DFT results

Compound & System & Functional & Remark & Result \\
\hline
an extra N atom in amorphous Al60Ti40 & in one cell, at the most stable site, with nearby atoms Ti 1.98, Ti 2.00, Al 2.10, Ti 2.10, Ti 2.15, Ti 2.18 Å away, without zero-point energy & RPBE on rescaled r²SCAN geometries & not checked against measurements; a learned potential made the glass & solution energy E_s per dissolved atom at the energetically preferred site, from N2 gas -2.38 eV \\
additional He atom in a-W2N & in one cell, at the most stable site, with nearby atoms N 2.14, N 2.26, N 2.38, N 2.45, W 2.57, W 2.82, W 2.85, W 2.86, W 2.95, W 3.23, W 3.23, W 3.27 Å away, without zero-point energy & PBEsol on rescaled r²SCAN geometries & not checked against measurements; a cell of the glass isn't fully settled; a learned potential made the glass & solution energy at the most stable site per atom, relative to He gas 0.92 eV \\
additional Ar atom in a-TiSi & single model, ground-state site, Ti neighbours (2.63, 3.04, 3.14, 3.18, 3.26 Å), ZPE not included & RPBE on rescaled r²SCAN geometries & not checked against measurements; a most stable site has a host atom moved to another place, and a lower one may have been missed; a learned potential made the glass & solution energy at the most stable site per atom, relative to Ar gas 4.69 eV \\
an extra S atom in amorphous Ta4N5 & in one cell, at the most stable site, with nearby atoms Ta 2.44, Ta 2.51, Ta 2.59, Ta 2.69, N 2.78, Ta 3.07 Å away, without zero-point energy & PBEsol on rescaled r²SCAN geometries & not checked against measurements; a site's energy may be too low, if the glass itself settled; a most stable site has a host atom moved to another place, and a lower one may have been missed; a learned potential made the glass & solution energy per atom at the most stable site relative to triplet S2 gas -2.49 eV \\
an extra F atom in amorphous Ru70Ta30 & mean over cells, without zero-point energy & r²SCAN & not checked against measurements; the glass itself settled at a site, which makes this unsure; a most stable site has a host atom moved to another place, and a lower one may have been missed; a learned potential made the glass & solution energy E_s per dissolved atom at the energetically preferred site, from F2 gas -1.98 eV \\
an extra O atom in amorphous MoN & in one cell, at the most stable site, with nearby atoms Mo 2.11, Mo 2.12, Mo 2.12, Mo 2.15 Å away, without zero-point energy & RPBE on rescaled r²SCAN geometries & not checked against measurements; a most stable site has a host atom moved to another place, and a lower one may have been missed; a learned potential made the glass & solution energy per atom at the most stable site relative to triplet O2 gas -2.39 eV \\
additional S atom in a-Ti35Si22N43 & zero-point energy omitted, average of the model structures & RPBE on rescaled r²SCAN geometries & not checked against measurements; a site's energy may be too low, if the glass itself settled; a most stable site has a host atom moved to another place, and a lower one may have been missed; the glass itself settled at a site, which makes this unsure; a learned potential made the glass & solution energy per atom at the most stable site relative to triplet S2 gas -1.70 eV \\
additional H atom in a-Ru70Ta30 & zero-point energy omitted, average of the model structures & RPBE on rescaled r²SCAN geometries & the same calculation in r2SCAN missed its lab check on diffusion barriers; a learned potential made the glass & solution energy E_s per dissolved atom at the energetically preferred site, from H2 gas -0.04 eV \\